Computed values

cubic ScPtSb(110)/cubic InSb(110) by r2SCAN+rVV10 with HSE06 band edges -> valence offset (film less substrate) 0.598 eV, conduction offset (film less substrate) 1.29 eV
cubic CaS(100)/orthorhombic YCuS2(100) by r2SCAN+rVV10 with HSE06 band edges -> valence offset (film less substrate) -0.747 eV, conduction offset (film less substrate) -0.00323 eV
Ia-3 Lu2O3(110) on F-43m InP(110) by r2SCAN+rVV10 with HSE06 band edges -> valence offset (film less substrate) -1.89 eV, conduction offset (film less substrate) 2.44 eV
film of tetragonal Ta2Ni(211) on tetragonal Nb5Te4(100) by r2SCAN+rVV10 -> work of separation 2.19 J/m², shortest distance across 2.50 Å, contact potential 0.238 eV